compound & system & functional & remark & result \\
\hline
gaseous 1-ethylcyclopentadiene (EtCpH) & C atom (bonded to 2 H and 2 C; C-C 1.49 to 1.52 Å), in the isolated-molecule limit & r2SCAN ΔSCF on r2SCAN+rVV10 geometries & - & binding energy Eb of the carbon 1s level with respect to the vacuum level on a scale anchored to one measured peak 290.68 eV; C 1s binding energy shift relative to C bonded to 4 H in gas-phase CH4 -0.16 eV; C 1s initial-state shift vs. C bound to 4 H in CH4(g) 0.71 eV; C 1s core-level shift minus its initial-state part, relative to C bonded to 4 H in gas-phase CH4 -0.87 eV \\
amorphous SiO2 with a surface OH density of 4.1 nm⁻² & C atom (in C3H9OSi; bonded to 3 H and Si; one of 2 alike) of the adsorbed product of the step O-H* + SiMe3(OMe) → O-SiMe2(OMe)* + CH4, θ = 0.69 nm⁻² & PBEsol ΔSCF on r2SCAN+rVV10 geometries & its lab check passed, but had no case like this; one small patch, and a learned potential made the glass; the surface is metastable, as it has a lower form; the product may have lower forms & EB(C 1s) (adsorbate-free surface E_vac = 0, calibrated to one experimental line) 289.92 eV \\
pristine Mo(110) & C atom (bonded to 2 H, C and Ga, and to Mo of the surface; one of 2 alike) of intact adsorbed GaEt3, θ = 0.89 nm⁻² & RPBE ΔSCF on r2SCAN+rVV10 geometries & its lab check passed, but had no case like this; at best metastable, as a reacted form is lower & C 1s binding energy (referenced to the Fermi level, calibrated to one measured line) 283.77 eV \\
gaseous difluorocarbene (CF2) & C atom (bonded to 2 F), in the isolated-molecule limit & r2SCAN ΔSCF on r2SCAN+rVV10 geometries & - & binding energy Eb of the carbon 1s level with respect to the vacuum level on a scale anchored to one measured peak 298.20 eV; C 1s binding energy shift relative to C bonded to 4 H in gas-phase CH4 7.36 eV; C 1s initial-state shift vs. C bound to 4 H in CH4(g) 6.24 eV; C 1s core-level shift minus its initial-state part, relative to C bonded to 4 H in gas-phase CH4 1.12 eV \\
amorphous Si3N4 (NH2: 4.3 nm⁻², NH: 4.3 nm⁻²) & C atom (in C6H10; bonded to 2 H and 2 C; one of 2 alike) of reacted 3-hexyne (inserted into a surface Si-N bond), θ = 0.86 nm⁻² & r2SCAN ΔSCF on r2SCAN+rVV10 geometries & its lab check passed, but had no case like this; one small patch, and a learned potential made the glass; the surface is metastable, as it has a lower form; other products may be lower & EB(C 1s) (adsorbate-free surface E_vac = 0, calibrated to one experimental line) 289.03 eV \\
H/Ru(0001) (1 ML, fcc hollow) & C atom (bonded to 3 H and N; one of 8 alike) of intact adsorbed Zr(NMe2)4, θ = 0.99 nm⁻² & PBEsol ΔSCF on r2SCAN+rVV10 geometries & its lab check passed, but had no case like this; partly dissociated, with a bond stretched by over 18%; a bond of the surface opens & C 1s binding energy (referenced to the Fermi level, calibrated to one measured line) 285.24 eV \\
pristine Ir(111) & C atom (bonded to O and 2 C, and to Ir of the surface; C-O 1.40 Å, C-C 1.44 to 1.52 Å, C-surface Ir 2.12 Å) of intact adsorbed hexafluoroacetylacetone (enol), θ = 0.98 nm⁻² & PBEsol ΔSCF on r2SCAN+rVV10 geometries & its lab check passed, but had no case like this & C 1s binding energy (referenced to the Fermi level, calibrated to one measured line) 286.11 eV \\
Cl–Si(100)(2×1) with one Si–Cl bond per dimer atom & C atom (in C8H24N4Zr; bonded to 3 H and N; one of 8 alike) of reacted Zr(NMe2)4 (split into C6H18ClN3Zr (with Cl from the slab, with no bond to the surface) and C2H6N (on Si)), θ = 0.85 nm⁻² & HSE06 ΔSCF on r2SCAN+rVV10 geometries & its lab check passed, but had no case like this; other products may be lower & EB(C 1s) (adsorbate-free surface E_vac = 0, calibrated to one experimental line) 291.01 eV \\
bare amorphous InGaZnO4 & C atom (in CH3; bonded to 3 H, and to In of the surface) of reacted (3-dimethylaminopropyl)dimethylindium (split into C6H15InN (on O) and CH3 (on In)), coverage 0.86 per nm² & PBEsol ΔSCF on r2SCAN+rVV10 geometries & its lab check passed, but had no case like this; one small patch, and a learned potential made the glass; other products may be lower & EB(C 1s) (adsorbate-free surface E_vac = 0, calibrated to one experimental line) 289.54 eV \\
bare CoSi2(111), ending in a Si-Co-Si trilayer & C atom (bonded to 2 H and C, and to Si of the surface; one of 2 alike) of intact adsorbed C2H4, coverage 0.91 per nm² & RPBE ΔSCF on r2SCAN+rVV10 geometries & its lab check passed, but had no case like this & C 1s binding energy (referenced to the Fermi level, calibrated to one measured line) 283.56 eV \\
clean NiSi(010) surface (indexed in Pnma with b as the shortest axis) & C atom (in C2H5Ga; bonded to 3 H and C) of reacted GaEt3 (split into C2H5Ga (on Ni) and 2 × C2H5 (on Si)), θ = 0.89 nm⁻² & PBEsol ΔSCF on r2SCAN+rVV10 geometries & its lab check passed, but had no case like this; the thin slab distorts; the surface is metastable, as it has a lower form; other products may be lower & C 1s binding energy (referenced to the Fermi level, calibrated to one measured line) 284.97 eV \\
amorphous HfO2 with 6.7 OH per nm² & C atom (bonded to 2 H, N and C; one of 2 alike) of intact adsorbed trimethyl(pyrrolidino)silane, coverage 0.84 per nm² & HSE06 ΔSCF on r2SCAN+rVV10 geometries & its lab check passed, but had no case like this; one small patch, and a learned potential made the glass & EB(C 1s) (adsorbate-free surface E_vac = 0, calibrated to one experimental line) 289.97 eV \\
gaseous tetracarbonylnickel (Ni(CO)4) & C atom (bonded to O and Ni; one of 4 alike), isolated molecule & r2SCAN ΔSCF on r2SCAN+rVV10 geometries & its lab check passed, but lacked some of these elements & binding energy Eb of the carbon 1s level with respect to the vacuum level on a scale anchored to one measured peak 294.02 eV; C 1s binding energy shift relative to C bonded to 4 H in gas-phase CH4 3.18 eV; C 1s initial-state shift vs. C bound to 4 H in CH4(g) 4.19 eV; C 1s core-level shift minus its initial-state part, relative to C bonded to 4 H in gas-phase CH4 -1.01 eV \\
pristine W(110) & C atom (in C2H6Al; bonded to 3 H and Al, and to W of the surface) of the adsorbed product of the step AlMe3 → AlMe2* + Me*, θ = 0.88 nm⁻² & r2SCAN ΔSCF on r2SCAN+rVV10 geometries & its lab check passed, but had no case like this; the product may have lower forms & C 1s binding energy (referenced to the Fermi level, calibrated to one measured line) 283.42 eV \\
pristine Rh(111) & C atom (bonded to 3 H and C; C-C 1.51 Å) of intact adsorbed acetylacetone (enol), θ = 1.01 nm⁻² & PBEsol ΔSCF on r2SCAN+rVV10 geometries & its lab check passed, but had no case like this & C 1s binding energy (referenced to the Fermi level, calibrated to one measured line) 284.21 eV \\
H/Si0.5Ge0.5(100)-(2×1) with two H per dimer, one on each atom & C atom (in C3H7O2; bonded to 3 H and C) of reacted EtCOOH (turned into C3H7O2 (with H from the slab, on Si)), θ = 0.82 nm⁻² & PBEsol ΔSCF on r2SCAN+rVV10 geometries & one random arrangement of the alloy; other products may be lower & EB(C 1s) (adsorbate-free surface E_vac = 0, calibrated to one experimental line) 289.77 eV \\
bare NiAl (110) substrate & C atom (in a molecule with no bond to the surface; bonded to 3 H and C; one of 2 alike) of intact adsorbed Ru(EtCp)2, θ = 1.08 nm⁻² & r2SCAN ΔSCF on r2SCAN+rVV10 geometries & its lab check passed, but had no case like this; the hole is probably overscreened in this small cell & C 1s binding energy (referenced to the Fermi level, calibrated to one measured line) 284.55 eV \\
gaseous bis(1-dimethylamino-2-propoxo)nickel (Ni(dmap)2) & C atom (bonded to 3 H and C; one of 2 alike), in the isolated-molecule limit & RPBE ΔSCF on r2SCAN+rVV10 geometries & its lab check passed, but lacked some of these elements & binding energy Eb of the carbon 1s level with respect to the vacuum level on a scale anchored to one measured peak 289.82 eV; C 1s binding energy shift relative to C bonded to 4 H in gas-phase CH4 -1.02 eV \\
bare InP (110) substrate & C atom (bonded to O and 2 C; one of 2 alike) of intact adsorbed acetylacetone (enol), θ = 0.68 nm⁻² & PBEsol ΔSCF on r2SCAN+rVV10 geometries & its lab check passed, but had no case like this; less sure, as electrons probably drifted into a level that the hole pulls down & EB(C 1s) (adsorbate-free surface E_vac = 0, calibrated to one experimental line) 291.72 eV \\
bare RuAl (110) substrate & C atom (in C14H17Ru; bonded to H, 2 C and Ru, and to Ru of the surface) of reacted Ru(EtCp)2 (split into C14H17Ru (on Al and Ru) and H (on Ru)), θ = 1.00 nm⁻² & r2SCAN ΔSCF on r2SCAN+rVV10 geometries & its lab check passed, but had no case like this; other products may be lower & C 1s binding energy (referenced to the Fermi level, calibrated to one measured line) 284.41 eV \\
gaseous pivalic acid (tBuCOOH) & C atom (bonded to 4 C), isolated molecule & RPBE ΔSCF on r2SCAN+rVV10 geometries & - & binding energy Eb of the carbon 1s level with respect to the vacuum level on a scale anchored to one measured peak 291.23 eV; C 1s binding energy shift relative to C bonded to 4 H in gas-phase CH4 0.39 eV \\
TiN(111) slab capped by a complete O plane in place of the next N plane, with one O–H bond per three capping O atoms & C atom (bonded to 3 H and Al; one of 2 alike) of intact adsorbed AlMe2Cl, θ = 1.08 nm⁻² & r2SCAN ΔSCF on r2SCAN+rVV10 geometries & its lab check passed, but had no case like this; an idealized termination; the hole is probably overscreened in this small cell & C 1s binding energy (referenced to the Fermi level, calibrated to one measured line) 283.76 eV \\
hydroxylated α-Al2O3(0001) surface with 15.3 bridging OH groups per nm² & C atom (in C2H6AlO3; bonded to 3 H and Al) of the adsorbed product of the step O-AlMe2* + O3 → O-AlMe(CH2-OOOH)* (earlier: AlMe3 monomer binds at O-H and loses Me as CH4), θ = 0.73 nm⁻² & PBEsol ΔSCF on r2SCAN+rVV10 geometries & its lab check passed, but had no case like this; the product may have lower forms & EB(C 1s) (adsorbate-free surface E_vac = 0, calibrated to one experimental line) 287.54 eV \\
bare AlN (10-10) substrate & C atom (in C3H9Si; bonded to 3 H and Si; one of 2 alike) of reacted SiMe4 (split into C3H9Si (on Al and N) and CH3 (on Al)), θ = 1.08 nm⁻² & r2SCAN ΔSCF on r2SCAN+rVV10 geometries & its lab check passed, but had no case like this; other products may be lower & EB(C 1s) (adsorbate-free surface E_vac = 0, calibrated to one experimental line) 289.00 eV \\